At the r2SCAN meta-GGA level, Sr3Al2Ge4 (C2/m) shows a shortest Al–Ge distance of 2.47 Å and a shortest Sr–Ge distance of 3.26 Å.
According to r2SCAN shifted to the HSE06 gap, RbNaF2 (P4/nmm) has a refractive index extrapolated to infinite wavelength of 1.39, an ε_inf of 1.92, a n(589 nm) of 1.39, a birefringence in the long-wavelength limit of 0.010, a birefringence value (Δn) at λ = 589 nm of 0.010 and a reciprocal dispersive power of 92.
At the r2SCAN meta-GGA level, PdInGa4 (I4/mcm) shows an ω_p of 4.91 eV, a Fermi velocity v_F (rms) of 8.57 ×10⁵ m/s, a ρ·λ of 18.5 ×10⁻¹⁶ Ω m², a minimum plasma energy ħω_p of 4.10 eV, a maximum plasma energy ħω_p of 6.23 eV and a ρλ along the most favorable axis of 12.5 ×10⁻¹⁶ Ω m².
According to r2SCAN+SOC, C26H20B2Cl2N4O4 (P-1) has a VB spin splitting of 0.00 meV, an α (VB spin splitting) of 0.00 eV Å, a magnitude of the conduction-band spin splitting of 0.00 meV and a SOC-induced spin-splitting parameter α (conduction band) of 0.00 eV Å.
According to r2SCAN meta-GGA, double perovskite Sr2MgOsO6 has a resistivity–mean free path product along the worst axis of 31.8 ×10⁻¹⁶ Ω m² and a current spin polarization of 100 %.
According to r2SCAN+rVV10, KGdTe2 (R-3m) has a Pugh's ductility index (B/G) of 1.59, a longitudinal elastic wave velocity (v_l) of 3.30 km/s, a transverse acoustic velocity of 1.93 km/s, a Debye velocity of 2.14 km/s, a Debye temperature (Θ_D) of 194 K and a κ_min of 0.37 W/m·K.
At the r2SCAN meta-GGA level, MnAuAl2 (P4/mmm) shows a net magnetization of 0.79 μB/atom.
At the r2SCAN meta-GGA level, IrPd2In4 (I4/mmm) shows a CIE 1976 lightness of 72, a color coordinate a* of 0.00, a yellowness (b*) of -2 and a CIELAB chroma C* of 2.
At the r2SCAN meta-GGA level, ZrMnCu4 (F-43m) shows an atomic volume of 13.8 A^3/atom.
At the r2SCAN+rVV10 level, Cs4K3NaCl8 (R-3m) shows an electron effective mass of 0.45 m_e.
At the r2SCAN+rVV10 level, CsKS (Pnma) shows an E_f of -1.30 eV per atom.
According to r2SCAN meta-GGA, Sc3Hf2ZrN6 (C2/m) has a reflectance at 450 nm of 5 %, a reflectance at 550 nm of 74 %, a reflectance at 633 nm of 87 % and a reflectance at 650 nm of 88 %.